Formula  Symmetry  System  Method  Remark  Result
InGaZnO4  P2/m  N on O's site next to interstitial H, Ga and Zn ordered in rows, charge 0, Cs symmetry, atom: the defect's H, with 1 N as neighbours  r2SCAN  -  d(H···O) in N–H···O (nearest facing acceptor) 2.05 angstrom; N···O separation in the N–H···O contact with the nearest acceptor that the bond faces 2.83 angstrom; donor–hydrogen–acceptor angle for N–H and the nearest acceptor it faces (O) 132 degrees
hafnium(IV) oxide (HfO$_2$)  Pca2$_1$, #29  H–O defect pair (H$_{\mathrm{i}}$–O$_{\mathrm{i}}$), charge +1, at a 3-fold site of O, C1 symmetry, atom: the defect's H, with 1 O and 2 Hf as neighbours  r2SCAN  the structure may be metastable in r2SCAN  H···A distance (A = nearest acceptor faced by O–H, here O) 2.11 angstrom; O···O separation in the O–H···O contact with the nearest acceptor that the bond faces 2.69 angstrom; O-H···O angle to the nearest acceptor that the O-H bond points toward 117 degrees
monoclinic zirconium(IV) oxide  -  N–H defect pair (N$_{\mathrm{O}}$–H$_{\mathrm{i}}$), charge +2, at a 3-fold site of O, C1 symmetry, atom: the defect's H, with 1 N as neighbours  r2SCAN  -  d(H···O) in N–H···O (nearest facing acceptor) 2.15 angstrom; N···O separation in the N–H···O contact with the nearest acceptor that the bond faces 2.68 angstrom; donor–hydrogen–acceptor angle for N–H and the nearest acceptor it faces (O) 110 degrees
HfSiO4  I41/amd  N on O's site next to interstitial H, charge +2, C1 symmetry  PBEsol at r²SCAN's lattice  -  H...O separation between the hydrogen of the defect and the closest acceptor it points towards 1.938 angstrom; length of the defect's N-H bond 1.048 angstrom
α-quartz silicon(IV) oxide  P3$_2$21, #154  H–O defect pair (H$_{\mathrm{i}}$–O$_{\mathrm{i}}$), charge -1, C1 symmetry, atom: the defect's H, with 1 O as neighbours  r2SCAN  -  H···A distance (A = nearest acceptor faced by O–H, here O) 2.13 angstrom; O···O separation in the O–H···O contact with the nearest acceptor that the bond faces 2.72 angstrom; O-H···O angle to the nearest acceptor that the O-H bond points toward 118 degrees
magnesium monoxide (MgO)  Fm-3m, #225  B–H defect pair (B$_{\mathrm{Mg}}$–H$_{\mathrm{i}}$), charge +2, Cs symmetry, atom: the defect's H, with 1 O as neighbours  r2SCAN  -  H···A distance (A = nearest acceptor faced by O–H, here O) 2.31 angstrom; O···O separation in the O–H···O contact with the nearest acceptor that the bond faces 3.02 angstrom; O-H···O angle to the nearest acceptor that the O-H bond points toward 130 degrees
rutile GeO2  P42/mnm  Ga on Ge's site next to interstitial H, charge 0, C1 symmetry, atom: the defect's H, with 1 O as neighbours  r2SCAN  -  H···A distance (A = nearest acceptor faced by O–H, here O) 1.95 angstrom; O···O separation in the O–H···O contact with the nearest acceptor that the bond faces 2.92 angstrom; O-H···O angle to the nearest acceptor that the O-H bond points toward 169 degrees
bixbyite In2O3  Ia-3  interstitial F next to interstitial H, charge 0, C1 symmetry, atom: the defect's H, with 1 O as neighbours  r2SCAN  -  H···A distance (A = nearest acceptor faced by O–H, here O) 1.91 angstrom; O···O separation in the O–H···O contact with the nearest acceptor that the bond faces 2.64 angstrom; O-H···O angle to the nearest acceptor that the O-H bond points toward 129 degrees
hafnium zirconate (HfZrO$_4$)  Pc, #7  Sr–H defect pair (Sr$_{\mathrm{Hf}}$–H$_{\mathrm{i}}$), polar orthorhombic phase, Hf and Zr in alternate (001) planes, charge -1, C1 symmetry, atom: the defect's H, with 1 O, 1 Zr and 1 Hf as neighbours  r2SCAN  -  H···A distance (A = nearest acceptor faced by O–H, here O) 1.95 angstrom; O···O separation in the O–H···O contact with the nearest acceptor that the bond faces 2.66 angstrom; O-H···O angle to the nearest acceptor that the O-H bond points toward 127 degrees
alpha-aluminum(III) oxide  R-3c, #167  N–H defect pair (N$_{\mathrm{O}}$–H$_{\mathrm{i}}$), charge 0, C1 symmetry, atom: the defect's H, with 1 N as neighbours  r2SCAN  -  d(H···O) in N–H···O (nearest facing acceptor) 1.87 angstrom; N···O separation in the N–H···O contact with the nearest acceptor that the bond faces 2.69 angstrom; donor–hydrogen–acceptor angle for N–H and the nearest acceptor it faces (O) 135 degrees
cubic Y2O3  Ia-3  Al on Y's site next to interstitial H, charge +1, C1 symmetry, atom: the defect's H, with 1 O and 2 Y as neighbours  r2SCAN  the structure may be metastable in r2SCAN  H···A distance (A = nearest acceptor faced by O–H, here O) 1.82 angstrom; O···O separation in the O–H···O contact with the nearest acceptor that the bond faces 2.78 angstrom; O-H···O angle to the nearest acceptor that the O-H bond points toward 165 degrees
rutile tin(IV) oxide  -  vacancy–H defect pair (V$_{\mathrm{Sn}}$–H$_{\mathrm{i}}$), charge -3, C1 but nearly Cs symmetry, atom: the defect's H, with 1 O as neighbours  r2SCAN  further local modes may be missing  H···A distance (A = nearest acceptor faced by O–H, here O) 2.36 angstrom; O···O separation in the O–H···O contact with the nearest acceptor that the bond faces 2.94 angstrom; O-H···O angle to the nearest acceptor that the O-H bond points toward 117 degrees
anatase titanium(IV) oxide  -  N–H defect pair (N$_{\mathrm{O}}$–H$_{\mathrm{i}}$), charge 0, Cs symmetry, atom: the defect's H, with 1 N as neighbours  r2SCAN  -  d(H···O) in N–H···O (nearest facing acceptor) 2.19 angstrom; N···O separation in the N–H···O contact with the nearest acceptor that the bond faces 2.67 angstrom; donor–hydrogen–acceptor angle for N–H and the nearest acceptor it faces (O) 106 degrees